{"compound": "LiSeAsS", "space_group": "Cm, no. 8", "system": "+1% (100) biaxial strain", "method": "LDA", "calculated lowest direct bandgap [eV]": 0.472}
{"compound": "Al2S3", "space_group": "I41md, no. 109", "method": "DD-r2SCANH", "calculated lowest direct bandgap [eV]": 5.129, "experiment": "Al2S3 (α, P61): band gap 4.1 eV (300 K)"}
{"compound": "PbMgSe2", "space_group": "R-3m, no. 166", "system": "P-1 configuration, 50% heteroatomic pairs", "method": "PET-OMat-S (machine-learned potential)", "atomic volume [Å^3/atom]": 25.4}
{"compound": "WSnS2Se2", "space_group": "R3m, no. 160", "system": "external pressure of 4.5 GPa", "method": "HSE06+D3(BJ)", "remark": "doubtful", "calculated lowest direct bandgap [eV]": 1.702}
{"compound": "Sc4AgNi2Zn", "space_group": "R-3m, no. 166", "method": "r²SCAN", "density of states N(E) averaged over approximately EF ± 0.2 eV [states/eV per atom]": 0.691, "arithmetic mean of the Voigt and Reuss shear moduli [GPa]": 37.14, "VRH Young's modulus [GPa]": 99.08, "elastic modulus C11 [GPa]": 152.5, "elastic modulus C12 [GPa]": 75.47, "elastic modulus C13 [GPa]": 72.70}
{"compound": "ordered AlP0.5Sb0.5", "space_group": "Pmc21, no. 26", "method": "PET-MAD-S 1.6 (machine-learned potential)", "atomic volume [Å^3/atom]": 24.7}
{"compound": "HfMoVTe6", "space_group": "P3m1, no. 156", "method": "MS-PBEl", "net magnetic moment μ [μB/atom]": 0.15}
{"compound": "KBiF6", "space_group": "R-3, no. 148", "method": "BLYP+U", "remark": "doubtful", "directionally averaged hole effective mass (harmonic mean) [m_e]": 8.742}
{"compound": "Hf4NiPd7Sn4", "space_group": "P-43m, no. 215", "method": "HSE", "atomic volume [Å^3/atom]": 17.4}
{"compound": "CuGaSiTe4", "space_group": "I-4, no. 82", "method": "PBEsol+D3(BJ)", "remark": "without LO-TO splitting", "maximum zone-center phonon frequency (no LO-TO splitting) [1/cm]": 352}
{"compound": "ordered Pd3Te0.5Se3.5", "space_group": "Cm, no. 8", "method": "r²SCAN", "remark": "doubtful: it includes the strain energy of another functional's geometry", "formation energy per atom [eV/atom]": -0.28}
{"compound": "Sn6S2PoTe3", "space_group": "C2/m, no. 12", "system": "+0.75% [010] uniaxial strain", "method": "PET-MAD-S 1.6 (machine-learned potential)", "atomic volume [Å^3/atom]": 30.8}
{"compound": "SrAg2GeS4", "space_group": "Pmn21, no. 31", "method": "r²SCAN", "atomic volume [Å^3/atom]": 24.0}
{"compound": "RuCoSi", "space_group": "P4/nmm, no. 129", "method": "r2SCAN-L", "calculated VBM–CBM gap [eV]": 0.00}
{"compound": "BaSrLi2S2F2", "space_group": "P4mm", "method": "r²SCAN", "atomic volume [Å^3/atom]": 18.7}
{"compound": "Zr2Ti2Ag", "space_group": "Cmmm, no. 65", "method": "PET-OMat-S (machine-learned potential)", "arithmetic mean of the Voigt and Reuss shear moduli [GPa]": 35.88, "VRH Young's modulus [GPa]": 95.07, "polycrystalline Poisson's ratio ν (Hill average)": 0.325, "polycrystalline longitudinal sound velocity [km/s]": 4.614, "transverse wave speed cT in a polycrystalline solid [km/s]": 2.350, "θD^el [K]": 290.1}